Simulation summary

- glassy WO3, reaction W-O + HCl → W-Cl + H-O of one molecule with one W-O bond, at one typical 1.81 Å bond of the attacked WO4 unit, leaving O shared by 2 W with a bond angle of 124°, molecule adjacent prior to reaction: r2SCAN+rVV10 (remark: a learned potential made the glass; its cells are open ones, with large voids) distance between the attacked W and the leaving O 1.81 angstrom, distance from the molecule-derived Cl to the attacked W site 4.24 angstrom, distance between the attacking molecule's chlorine and the transferring hydrogen 1.30 angstrom, d(O_leaving–H_transferred) 3.18 angstrom